First-principles data

[RPBE//rev-vdW-DF2] reaction AlH(Me-amd)* → Al(Me-amd)* + H* on Al/Cu-terminated θ-CuAl2(101), Me-amd: N,N'-dimethylacetamidinate (remark: this method puts whole depositions too far uphill): energy of reaction with all species adsorbed separately = -0.28 eV
[HSE06 on r2SCAN geometries] amorphous Ga-Zn-O with Ga:Zn = 1:1, O atom (bonded to 1 Ga and 2 Zn; 2.40 Å from the defect) at an O vacancy holding two H (charge 0; as two H on metals; the missing O was bonded to 2 Ga and 1 Zn; nearest metals Ga at 1.8 Å, Ga at 1.9 Å, Zn at 2.4 Å, Zn at 2.6 Å and Ga at 3.4 Å) (remark: such values missed their lab check; a learned potential made the glass; includes a lasting rearrangement of the glass): C_Q (e²qQ/h) of ¹⁷O = 3.42 MHz
[CCSD(T)//ωB97X-D3(BJ)] gaseous AsCl2(NEt2), name: dichloro(diethylamino)arsine (remark: not checked against measurements): ionization energy without geometry relaxation = 8.96 eV, EA_ad = 1.28 eV, first VDE of the corresponding monoanion = 3.00 eV
[r2SCAN+rVV10] anatase TiO2 co-doped with 1 Ga on Ti and 1 Cl on O sites per 16 formula units, lowest in energy of the arrangements tried, cell shape and volume relaxed (remark: this method missed its lab check; the rutile cell can't hold a distortion that may lower it; these methods wrongly put other TiO2 phases below rutile): ΔE_tot w.r.t. the rutile-type phase = 28.5 meV per formula unit